Simulation summary

According to r²SCAN, on the structure from r²SCANh, of the electrons alone, at long wavelengths, HfAgRbTe₃ (P2₁/m) has a refractive index from the r2SCAN meta-GGA of 2.853 and a birefringence Δn (r2SCAN) of 0.995.
According to r²SCAN, on the structure from HSEsol, of the electrons alone, at long wavelengths, Ga4SnSb2Te (I-42m) has a refractive index from the r2SCAN meta-GGA of 3.908 and a birefringence Δn (r2SCAN) of 0.027.